| compound | space group | method | E_f [eV atom⁻¹] |
|---|---|---|---|
| Nb₆C₃N | R3 | GGA-PBEsol | -0.8 |